Computed values

crystal  space group  system  method  remark  result
O vacancy near the SiO<sub>2</sub>/4H-SiC(1-100) interface  -  distance to interface 1 = 1.3 Å, in a-SiO<sub>2</sub>, Si coordination number 2  HISS  one site in one model; its rebonding leaves an atom further out short of a bond; not converged with the cell's size; the same calculation in HSE06 missed its lab check  effective Hubbard correlation energy U of the defect at charge +1 -1.81 eV
rock salt MgO  -  gold incorporated on the magnesium sublattice (Au<sub>Mg</sub>), charge +2, spin 1/2, about D4h symmetry, nucleus: Au with 6 O at 2.02 to 2.21 Å, part of the defect and with the most spin  PBEsol on HSE06 geometries  -  local spin population from Voronoi analysis 0.364 electrons
La- and Ta-codoped o-ZrO<sub>2</sub> (Pca2₁), La at 6.25% and Ta at 6.25% of the cation sublattice  -  (001) thin film under +2% biaxial strain, one quasirandom Zr<sub>28</sub>La<sub>2</sub>Ta<sub>2</sub>O<sub>64</sub> supercell  r2SCAN+rVV10  -  mean displacement of the anions along the polar axis from the cubic fluorite positions 0.248 Å
the gas-phase oxidative addition IrH(CO)3 + CH3CH2I → IrH(C2H5)I(CO)3  -  -  PW6B95-D3(BJ)//ωB97X-D3(BJ)  the same calculation in ωB97M-V missed its lab check on activation energies; backside and radical paths weren't searched  ΔH‡ (298 K, singlet path, vs. separated reactants) 103.9 kJ/mol
AlIr  #221  He<sub>i</sub> diffusion  PBEsol on rescaled r2SCAN geometries  not checked against measurements; the real crystal is probably full of vacancies, unlike this ideal one  classical energy barrier to three-dimensional migration (no ZPE) 0.88 eV; 3D diffusion barrier with r2SCAN zero-point correction 0.81 eV
unmodified α-MoO<sub>3</sub>(010) surface  -  ligand transfer O* + WOF4 → O-WOF3* + F*, which hands F to a top Mo atom (originally bonded to 6 O), 1.29 nm² surface cell  r2SCAN+rVV10  the slab may be too thin  Bader charge of the reacting Mo at the TS 2.89 e; Bader charge of the reacting O at the TS -1.01 e; Bader charge of the reacting W at the TS 3.19 e; Bader charge of the reacting F at the TS -0.66 e
Zr adatom on Rh(110)  -  -  transition-state theory on PBEsol  the same calculation in r2SCAN+rVV10 missed its lab check on barriers; the adatom is metastable, as it's lower once it enters or rearranges the surface  jump rate per path in the next-easiest direction after the easiest at 25 °C 4e-15 s⁻¹; jump rate per path in the next-easiest direction after the easiest at 100 °C 8.5e-10 s⁻¹; jump rate per path in the next-easiest direction after the easiest at 250 °C 0.0010 s⁻¹; jump rate per path in the next-easiest direction after the easiest at 400 °C 2.4 s⁻¹
wurtzite GaN  P63mc  S on N's site next to interstitial H, net spin 0 μB at charge +2 and 1 μB at charge +1  r2SCAN  one charge is never the lowest (negative U); the pair isn't bound at some charges; such barriers missed their lab check, and real ones can be far lower  classical barrier to hole trapping by the defect in charge state +1, from configuration-coordinate curves 0.83 eV